First-principles data

An oxygen–indium defect pair (O$_{\mathrm{i}}$–In$_{\mathrm{Si}}$) in diamond cubic Si (Fd$\bar{3}$m) (charge +1, Cs symmetry, local vibrational mode: the 2nd highest of 2, mainly a stretch of Si-O) was studied in r²SCAN (remark: the structure may be metastable in r2SCAN), where its isotope shift of the harmonic wavenumber (¹⁸O in place of ¹⁶O at the defect's O) equals -5.1 cm-1.
Within r²SCAN, Ca on Hf's site next to interstitial H in monoclinic HfO2 (P21/c) (charge -1, C1 symmetry, local vibrational mode: the 2nd highest of 3, a bend or wag of H across its bond to O) is found to have an isotope shift of the harmonic wavenumber (D in place of the defect's H) of -351.9 cm-1 and a harmonic H/D wavenumber ratio (D in place of the defect's H) of 1.390.